Computed values

When LaZrAs2 [R-3m] is calculated with MACE-MPA-0 (machine-learned potential), the C44 is 82.40 GPa, the isotropic Poisson ratio (VRH) is 0.242, the polycrystalline longitudinal elastic wave velocity vl is 5.087 km/s, the isotropic aggregate VS is 2.967 km/s and the elastic Debye temperature θD is 338.5 K.
We ran SevenNet-l3i5 (machine-learned potential) on BaEu4La [P4/mmm] and found that its C44 is 8.00 GPa, its isotropic Poisson ratio (VRH) is 0.324, its polycrystalline longitudinal elastic wave velocity vl is 1.909 km/s, its isotropic aggregate VS is 0.975 km/s and its elastic Debye temperature θD is 91.25 K.
When In8PAs7 [R3m] is calculated with PET-OMat-S (machine-learned potential), the C44 is 23.30 GPa, the isotropic Poisson ratio (VRH) is 0.273, the empirical Vickers hardness estimate is 3.992 GPa, the polycrystalline longitudinal elastic wave velocity vl is 4.022 km/s, the isotropic aggregate VS is 2.249 km/s and the elastic Debye temperature θD is 241.9 K.
When Cs3Ag3As2 [R-3m] is calculated with PET-OMAD-S (machine-learned potential), the C44 is 9.71 GPa, the isotropic Poisson ratio (VRH) is 0.326, the polycrystalline longitudinal elastic wave velocity vl is 2.327 km/s, the isotropic aggregate VS is 1.183 km/s and the elastic Debye temperature θD is 124.7 K.
We ran PET-OMat-S (machine-learned potential) on RbKMgCl4 [I4mm] and found that its C44 is 6.88 GPa, its isotropic Poisson ratio (VRH) is 0.291, its polycrystalline longitudinal elastic wave velocity vl is 3.805 km/s, its isotropic aggregate VS is 2.065 km/s and its elastic Debye temperature θD is 223.0 K.
We ran GFN1-xTB (tight binding) on In4NPAs2 [P3m1] and found that its C44 is 4.62 GPa, its isotropic Poisson ratio (VRH) is 0.408, its empirical Vickers hardness estimate is 1.678 GPa, its polycrystalline longitudinal elastic wave velocity vl is 3.607 km/s, its isotropic aggregate VS is 1.419 km/s and its elastic Debye temperature θD is 164.6 K.
When Ti4CoCu3 [P4mm] is calculated with MACE-MPA-0 (machine-learned potential), the C44 is 82.91 GPa, the isotropic Poisson ratio (VRH) is 0.330, the polycrystalline longitudinal elastic wave velocity vl is 5.931 km/s, the isotropic aggregate VS is 2.990 km/s and the elastic Debye temperature θD is 412.5 K.
When MoNiAl2 [P4/mmm] is calculated with PBEsol (remark: doubtful: differences from other cells or methods may come from unequal k-meshes, smearings or other settings), the C44 is 115.2 GPa.
When Ta2NbMoP4 [P3m1] is calculated with PET-MAD-S 1.6 (machine-learned potential), the C44 is 157.0 GPa, the isotropic Poisson ratio (VRH) is 0.228, the polycrystalline longitudinal elastic wave velocity vl is 5.988 km/s, the isotropic aggregate VS is 3.556 km/s and the elastic Debye temperature θD is 470.9 K.
We ran SevenNet-l3i5 (machine-learned potential) on BaPtZnAl2 [I4mm] and found that its C44 is 24.33 GPa, its isotropic Poisson ratio (VRH) is 0.345, its polycrystalline longitudinal elastic wave velocity vl is 3.656 km/s, its isotropic aggregate VS is 1.778 km/s and its elastic Debye temperature θD is 211.2 K.
We ran PET-OMAD-S (machine-learned potential) on hexagonal Li3P [P63/mmc] and found that its C44 is 23.70 GPa, its isotropic Poisson ratio (VRH) is 0.166, its polycrystalline longitudinal elastic wave velocity vl is 7.542 km/s, its isotropic aggregate VS is 4.772 km/s and its elastic Debye temperature θD is 643.5 K.
When CuScAl4O8 [R3m] is calculated with SevenNet-0 (machine-learned potential), the C44 is 70.59 GPa, the isotropic Poisson ratio (VRH) is 0.317, the polycrystalline longitudinal elastic wave velocity vl is 8.583 km/s, the isotropic aggregate VS is 4.446 km/s and the elastic Debye temperature θD is 686.0 K.
We ran GFN1-xTB (tight binding) on InGa4P5 [I-4m2] and found that its C44 is 46.91 GPa, its isotropic Poisson ratio (VRH) is 0.279, its empirical Vickers hardness estimate is 5.593 GPa, its polycrystalline longitudinal elastic wave velocity vl is 5.525 km/s, its isotropic aggregate VS is 3.057 km/s and its elastic Debye temperature θD is 356.6 K.
We ran MACE-MPA-0 (machine-learned potential) on Sr3Sc2O5Te [P4/mmm] and found that its C44 is 36.92 GPa, its isotropic Poisson ratio (VRH) is 0.271, its polycrystalline longitudinal elastic wave velocity vl is 5.467 km/s, its isotropic aggregate VS is 3.065 km/s and its elastic Debye temperature θD is 389.9 K.
When BaNiZnBr6 [P312] is calculated with HSE06, the C44 is 13.31 GPa, the highest spin magnetic moment among all atomic sites is 1.663 μB, the isotropic Poisson ratio (VRH) is 0.337, the polycrystalline longitudinal elastic wave velocity vl is 3.183 km/s, the isotropic aggregate VS is 1.580 km/s and the elastic Debye temperature θD is 168.0 K.
We ran PET-OMat-S (machine-learned potential) on WRhPtNi [I-4m2] and found that its C44 is 139.6 GPa, its isotropic Poisson ratio (VRH) is 0.311, its polycrystalline longitudinal elastic wave velocity vl is 5.092 km/s, its isotropic aggregate VS is 2.668 km/s and its elastic Debye temperature θD is 368.7 K.